First-principles data

amorphous In-Ga-Zn oxide (In:Ga:Zn = 5:1:6), O atom (of a hydroxyl; neighbours Zn at 2.05 Å (which has 4 O), Zn at 2.06 Å (5 O), In at 2.18 Å (6 O); H at 0.999 Å; 1.0 Å from the defect) at interstitial H (charge -1; as a hydroxyl; nearest metals Zn at 2.4 Å, Zn at 2.5 Å, Zn at 2.5 Å, Ga at 2.7 Å and In at 2.8 Å) / r2SCAN ΔSCF (remark: a learned potential made the glass; it may ionize in a larger cell; metals trap two of the electrons, and in HSE06 such forms are almost never as stable as charge +1; includes a lasting rearrangement of the glass; without the cell's charged background, about 0.2 eV higher per unit of positive charge) / ΔBE(O 1s) relative to the O mean in the defect-free film: 0.62 eV
a-InGaZnO (In:Ga:Zn = 3:2:1), O atom (neighbours Zn at 1.96 Å (which has 4 O), In at 1.99 Å (4 O), In at 2.07 Å (5 O)), defect-free, quenched sample 2 / r2SCAN ΔSCF (remark: not checked against measurements; a learned potential made the glass) / ΔBE(O 1s) relative to the O mean in the defect-free film: 0.05 eV
amorphous HfO2 on amorphous InGaZnO4, O atom (bonded to 3 Hf at 1.99 to 2.04 Å; 5.8 Å into the amorphous HfO2 from the interface) in a stack / HSE06 ΔSCF (remark: atoms' shifts narrowly missed their lab check; one small model of the interface; the band offset between the layers probably has the wrong sign) / O 1s BE shift (reference: mean peak position inside the amorphous InGaZnO4 film): -0.57 eV
ZnO, Mg_{Zn}-Mg_{Zn} pair, charge 0, atom: O with 2 Mg at 1.96 Å and 2 Zn at 1.97 Å, 2.0 Å from the defect / r2SCAN ΔSCF (remark: such values missed their lab check) / O 1s BE shift vs. pristine crystal: -0.12 eV / initial-state contribution to the O 1s core-level shift relative to the perfect crystal: -0.50 eV / final-state relaxation contribution to the O 1s BE shift from the perfect-lattice value: 0.38 eV
ZrSiO4 in I41/amd, interstitial H, charge -1, atom: O with 1 Si at 1.71 Å and 2 Zr at 2.14 to 2.26 Å, 3.3 Å from the defect / HSE06 ΔSCF on r2SCAN geometries (remark: such values missed their lab check) / O 1s BE shift vs. pristine crystal: -0.94 eV
β-Si3N4, O_{i}-C_{N} pair, charge +1, on the N site with 3 Si at 1.73 Å, atom: O with 1 C at 1.24 Å and 1 Si at 1.62 Å, part of the defect / PBEsol ΔSCF on r2SCAN geometries (remark: such values missed their lab check; less sure, as charge may have moved towards the hole) / O 1s core-level shift with respect to O_N in the +1 charge state: -0.46 eV
a-In-Ga-O (cation ratio In:Ga = 3:1), O atom (of a hydroxyl; neighbours In at 2.18 Å (which has 6 O), In at 2.23 Å (6 O), In at 2.30 Å (5 O); H at 0.994 Å; 0.99 Å from the defect) at interstitial H (charge -1; as a hydroxyl; nearest metals In at 2.7 Å, In at 2.7 Å, In at 2.7 Å, In at 2.8 Å and In at 2.9 Å) / r2SCAN ΔSCF (remark: a learned potential made the glass; it may ionize in a larger cell; metals trap two of the electrons, and in HSE06 such forms are almost never as stable as charge +1; without the cell's charged background, about 0.2 eV higher per unit of positive charge) / ΔBE(O 1s) relative to the O mean in the defect-free film: 0.86 eV
clean m-HfO2(-111), O atom (bonded to H and C, and to Hf of the surface; donating an H bond to O) of intact adsorbed EtOH, coverage 0.76 per nm² / r2SCAN ΔSCF on r2SCAN+rVV10 geometries (remark: not checked against measurements) / core-level O 1s binding-energy shift (relative to O bonded to H and C in gaseous EtOH): -1.01 eV / initial-state part of the O 1s shift (relative to O bonded to H and C in gaseous EtOH): 1.23 eV / final-state (screening) part of the O 1s shift (relative to O bonded to H and C in gaseous EtOH): -2.24 eV
low quartz (SiO2), O_{i}-S_{O} pair, charge -2, atom: O with 2 Si at 1.59 to 1.74 Å, part of the defect / PBEsol ΔSCF on r2SCAN geometries (remark: such values missed their lab check) / O 1s BE shift vs. pristine crystal: -3.21 eV
Mo(110), with half a layer of O in threefold hollows (2×1), O atom (bonded to Mo, and to 3 Mo of the surface) of intact adsorbed MoO2Cl2, coverage 0.89 per nm² / RPBE ΔSCF on r2SCAN+rVV10 geometries (remark: not checked against measurements; partly dissociated, with a bond stretched by over 18%) / O 1s core-electron binding energy shift (ΔCEBE) relative to O bound to Mo in an isolated MoO2Cl2 molecule once the adsorbate-free substrate's work function is added: -2.58 eV
a-InGaZnO (In:Ga:Zn = 2:1:1), O atom (neighbours Ga at 1.90 Å (which has 6 O), Zn at 2.02 Å (4 O), In at 2.12 Å (5 O), In at 2.29 Å (6 O)), defect-free, quenched sample 3 / r2SCAN ΔSCF (remark: not checked against measurements; a learned potential made the glass) / ΔBE(O 1s) relative to the O mean in the defect-free film: 0.17 eV
amorphous InGaZnO4 (a-InGaZnO4), O atom (of a hydroxyl; neighbours Ga at 1.86 Å (which has 5 O), In at 2.17 Å (6 O); H at 1.035 Å; 1.03 Å from the defect) at interstitial H (charge +1; as a hydroxyl; nearest metals Ga at 2.3 Å, Zn at 2.6 Å, In at 2.8 Å, In at 2.9 Å and In at 3.0 Å) / r2SCAN ΔSCF (remark: a learned potential made the glass; includes a lasting rearrangement of the glass; without the cell's charged background, about 0.2 eV higher per unit of positive charge) / ΔBE(O 1s) relative to the O mean in the defect-free film: 0.58 eV